According to DFT-r2SCAN, Sr6YScB6O18 in R-3 has a calculated band-gap energy of 5.25 eV.